DFT results

[B2GP-PLYP-D3(BJ)//ωB97X-D3(BJ)] ion-pair production in the gas phase (e + Zn(O2CH)2 → Zn(O2CH)⁺ + O2CH⁻ + e) (remark: not checked against measurements): thermochemical onset at 0 K = 9.29 eV
[CCSD(T)//ωB97X-D3(BJ)] ion-pair production in the gas phase (e + SiH(OH) → SiH⁺ + OH⁻ + e) (remark: not checked against measurements): thermochemical onset at 0 K = 11.26 eV
[r2SCAN-D4//ωB97X-D3(BJ)] gas-phase dissociative electron attachment e⁻ + Hf(OMe)4(NCMe) → Hf(OMe)4⁻ + MeCN, NCMe: acetonitrile (remark: not checked against measurements): thermochemical onset at 0 K = 0.93 eV
[CCSD(T)//ωB97X-D3(BJ)] gas-phase dissociative electron attachment e⁻ + AlMe(SiMe3) → Al(SiMe3)⁻ + CH3 (remark: not checked against measurements): thermochemical onset at 0 K = 1.52 eV
[B2GP-PLYP-D3(BJ)//ωB97X-D3(BJ)] gas-phase dissociative electron attachment e⁻ + AgMe → Ag⁻ + CH3 (remark: not checked against measurements): thermochemical onset at 0 K = 0.63 eV
[PBE0-D3(BJ)//ωB97X-D3(BJ)] gas-phase electron–ClNO collision process yielding the NCl⁺ fragment ion, a neutral O atom and 2 free electrons (remark: not checked against measurements): thermochemical onset at 0 K = 16.18 eV
[B2GP-PLYP-D3(BJ)//ωB97X-D3(BJ)] gas-phase dissociative ionization e⁻ + SiF2(NMe2) → SiF(NMe2) + F⁺ + 2 e⁻ (remark: not checked against measurements): thermochemical onset at 0 K = 21.85 eV
[r2SCAN-D4//ωB97X-D3(BJ)] Cl⁺ fragment ion production via e⁻ + ScCl2I → ScClI + Cl⁺ + 2e⁻ in the gas phase (remark: not checked against measurements): thermochemical onset at 0 K = 18.23 eV